Q: What does revPBE give for ZnCd2BeSe4 (space group Pm, monoclinic) (biaxially strained by +1.5% in the (100) plane)?
A: The volume is 26.3 Å³/atom.

Q: What does LAK give for SnGeSiS6 (space group Cc, monoclinic) (biaxially strained by -1% in the (001) plane)?
A: The calculated smallest direct gap is 2.604 eV.